Calculated properties

beta-Ga2O3 (space group C2/m), interstitial N, net spin 1 μB at charge +2 and 2 μB at charge +1, in a metastable form at charge +2 by HISS (remark: this method missed its lab check) → (+2/+1) defect level above the top of the valence band 1.87 eV, (+2/+1) defect level below the bottom of the conduction band 3.52 eV
tetragonal HfO2:Al,Ta (P42/nmc, 12.5% Al and 12.5% Ta relative to all cations), fully relaxed, single Hf24Al4Ta4O64 SQS by DFT-PBEsol (remark: not checked against measurements; the tetragonal cell is distorted, and is tetragonal only on average) → shortest pseudocubic lattice parameter 5.002 Å, intermediate pseudocubic lattice parameter 5.038 Å, pseudocubic long-axis length 5.211 Å